Simulation summary

Compound & Functional & Remark & Result \\
\hline
β-AlGaO3/β-Al1.25Ga0.75O3 on β-Al0.25Ga1.75O3(−201) & a dielectric-dependent hybrid with spin–orbit coupling & - & conduction band step from β-AlGaO$_{3}$ to β-Al$_{1.25}$Ga$_{0.75}$O$_{3}$ 0.190 eV; computed band gap E$_{g}$ of β-AlGaO$_{3}$ 6.143 eV; computed band gap E$_{g}$ of β-Al$_{1.25}$Ga$_{0.75}$O$_{3}$ 6.442 eV \\
I4/mmm Pt2Si(112) on R3m MoS2(0001) & r²SCAN+rVV10 & this method failed a lab check: work of separation & interfacial work of separation 0.65 J/m² \\
ScPt$_{3}$(111) on top of Cu$_{3}$Sn(100) & r²SCAN+rVV10 & - & interfacial work of separation 3.41 J/m²; shortest distance across the interface 2.63 Å; junction contact potential 0.24 eV \\
crystalline Nb3HfN4 on amorphous HfO2 with 2 O/nm² between them & r²SCAN with HSE06 band edges & a learned potential made the glass; doubtful & φ$_{Bp}$ 3.617 eV \\
strontium(0001)/calcium uranate (01$\bar{1}$2) & r²SCAN+rVV10 with HSE06 band edges & this method failed a lab check: a barrier's change between two metals on one substrate & φ$_{Bn}$ 0.54 eV; φ$_{Bp}$ 3.05 eV \\
copper(001)/Pb-terminated lead titanate (100) interface & r²SCAN+rVV10 & this method failed a lab check: a work of adhesion's change between two substrates & interfacial work of separation 0.88 J/m²; effective work of adhesion min(W$_{sep}$, 2γ_metal) 0.88 J/m²; θ$_{c}$ 124 ° \\
I-42d CdGeAs2(110) on I-42d MgSiAs2(110) & r²SCAN+rVV10 with HSE06 band edges & this method missed its lab check & valence band step from MgSiAs$_{2}$ to CdGeAs$_{2}$ 0.62 eV; conduction band step from MgSiAs$_{2}$ to CdGeAs$_{2}$ -0.69 eV \\
Ga$_{2}$AsP(100) [zincblende (110)] on top of scandium vanadate (101) & r²SCAN+rVV10 & - & interfacial work of separation 0.65 J/m²; shortest distance across the interface 2.00 Å; interface dipole 0.87 eV \\
InGaN$_{2}$(100) [wurtzite (11-20)] on top of cadmium germanium arsenide (100) & r²SCAN+rVV10 & - & interfacial work of separation 1.52 J/m²; shortest distance across the interface 1.86 Å; interface dipole 0.11 eV \\
P-3m1 Ge2Sb2Te5(0001) on R-3m YOF(0001) & r²SCAN+rVV10 with HSE06 band edges & - & valence band step from YOF to Ge$_{2}$Sb$_{2}$Te$_{5}$ 2.83 eV; conduction band step from YOF to Ge$_{2}$Sb$_{2}$Te$_{5}$ -3.50 eV \\
Hf$_{2}$Cu contact on 3C-SiC(100) & r2SCAN meta-GGA & - & interface energy per unit area 1.14 J/m² \\
F-43m AlAs(111)A on F-43m InP(111)B, fit 3 & r²SCAN+rVV10 with HSE06 band edges & not checked against measurements & valence band step from InP to AlAs -0.20 eV; conduction band step from InP to AlAs 0.40 eV \\